Simulation summary

At the r2SCAN level, NaO4Pd3 [Pm-3n, no. 223] shows a mean atomic volume of 11.4 Å^3/atom.
At the r2SCAN level, HNaO5Si2 [Cc, no. 9] shows a mean atomic volume of 13.1 Å^3/atom.
According to r2SCAN+rVV10, Sr2Sb2C6Se5 [R-3m] has a mean atomic volume of 21.6 Å^3/atom.
At the r2SCAN level, HfCrP [Pnma] shows a mean atomic volume of 14.8 Å^3/atom.
At the r2SCAN level, K2BaS2 [P-3m1] shows a mean atomic volume of 32.8 Å^3/atom.
At the r2SCAN+rVV10 level, BaO6Ru2 [Fm-3m, no. 225] shows a mean atomic volume of 12.9 Å^3/atom.
According to PBE, IrMn2Rh [I4/mmm, no. 139] has a mean atomic volume of 13.3 Å^3/atom.
According to r2SCAN, CoLaSb2 [P4/nmm, no. 129] has a mean atomic volume of 24.7 Å^3/atom.
According to HSE06, Ac3GaO6 [P2_1/c, no. 14] has a mean atomic volume of 15.7 Å^3/atom.
At the r2SCAN+rVV10 level, AsCsMn2Te [I4mm, no. 107] shows a mean atomic volume of 28.7 Å^3/atom.
At the r2SCAN level, GeLi3Pt [P-6, no. 174] shows a mean atomic volume of 15.2 Å^3/atom.
According to r2SCAN, Hf2Ni2Sn [P3m1] has a mean atomic volume of 17.8 Å^3/atom.